Computed values

| Crystal | Symmetry | Case | Theory | Remark | Result |
|---|---|---|---|---|---|
| gamma-molybdenum monocarbide | P6̄m2 | Ga_Mo defect, on 1 of 18 sublattice sites | rev-vdW-DF2 | - | mean density of states in a window of roughly ±0.4 eV centred on E_F 0.305 states/eV per atom |
| tetragonal CrMo₄ | I4/m | Mo_Cr⁰ defect, 25-atom simulation cell | r²SCAN+SOC | - | mean density of states in a window of roughly ±0.4 eV centred on E_F 0.641 states/eV per atom |
| tetragonal Al₃Fe₄Si | P4/mmm | (110) face, t_film = 7.9 Å | r²SCAN | doubtful: it includes the strain energy of another functional's geometry | surface energy γ 1.80 J m⁻² |
| rhombohedral TaLaBa₂O₆ | R3̄ | Lu_Ba defect, on 1 of 8 sublattice sites | HSE06 | doubtful: it includes the strain energy of another functional's geometry | ΔE_sub 1.79 eV |